U2IrZn3 in P63/mmc, (10-10) surface by r²SCAN => work function Φ 3.06 eV
MgO2V in P2/c by r²SCAN => volume 9.5 Å3/atom
Cu2O6W in Pc by r²SCAN => mass density 6.15 g/cc, E_hull (compound itself excluded from the hull) 97 meV atom⁻¹, cohesive energy Ec 4.92 eV per atom
Ba2MoO6Tc in I4/mmm by r²SCAN (remark: the magnetic order is undecided) => site magnetic moment (max.) 1.40 μB, magnetisation μ0M 0.09 T, absolute spin polarisation at the Fermi level 100 %
(311)-oriented half-Heusler MnNiSb surface in F-43m by r²SCAN => surface formation energy 1.50 J/m²
Mn2Na4O10RhSc3 in P3m1 by r²SCAN => spin-spiral energy gain over the lowest collinear state 5.3 meV per magnetic atom, angular deviation δθ from collinearity for the nearest twisted spin pair in the magnetic spiral 70 degrees
FeGeOs2 in Fm-3m by r²SCAN => site magnetic moment (max.) 3.23 μB, magnetisation μ0M 0.89 T, absolute spin polarisation at the Fermi level 79 %, ferromagnetic stabilization energy relative to the lowest competing magnetic order 65.2 meV per magnetic atom
BInSe5Sn in P-1 by r2SCAN+rVV10 => formation energy -0.36 eV per atom
ordered GaTe0.5Se0.5 in R3m by r2SCAN+rVV10 => volume 27.4 Å3/atom
(103)-oriented NbO5P surface in P4_2/m by r²SCAN => surface formation energy 0.70 J/m²
NbFe4Al8 in I4/mmm by r²SCAN => mass density 4.95 g/cc, cohesive energy Ec 4.44 eV per atom, total density of states (TDOS) at EF 0.463 per eV per atom
AlInNbTe5 in P2 by r2SCAN+rVV10 (remark: the magnetic order is undecided) => site magnetic moment (max.) 0.70 μB, magnetisation μ0M 0.04 T, ferromagnetic stabilization energy relative to the lowest competing magnetic order 0.0 meV per magnetic atom